First-principles data

Task: estimate the HSE06 on r²SCAN geometries result for a Ga atom (bonded to 5 O; 3.46 Å from the defect) at an O vacancy (charge 0; the missing O was bonded to 3 Ga; nearest metals Ga at 1.7 Å, Ga at 2.2 Å, Ga at 2.2 Å, Ga at 3.4 Å and Ga at 3.5 Å) in amorphous indium gallium oxide with an atomic In:Ga ratio of 1:5 (remark: such values missed their lab check; a learned potential made the glass; includes a lasting rearrangement of the glass).
Answer: ⁷¹Ga quadrupole coupling constant (C_Q) 13.7 MHz

Task: estimate the DFT (r2SCAN) result for a Ga atom (bonded to 4 O at 1.81 to 1.89 Å) in In-Ga-Zn oxide (amorphous, 3:1:1 metal atomic ratio) (sample 5, generated by quenching, no defect introduced) (remark: such values missed their lab check; a learned potential made the glass; the sign means little, as η is near 1).
Answer: ⁷¹Ga quadrupole coupling constant (C_Q) 14.0 MHz and asymmetry parameter of the nuclear quadrupole interaction 0.95